transfer of CH₂CCH₂ from adsorbed Ir(CH₂CCH₂) to the Ir(111) surface, leaving an Ir adatom by rev-vdW-DF2 => stretched Ir-C bond length in the TS geometry (bond breaking) 2.68 angstrom, ν_imag of the transition state (magnitude, slab frozen) 95 cm^-1, net adsorbate charge at the transition state from Bader analysis -0.26 e, ZPE(TS) − ZPE(reactant state) -0.01 eV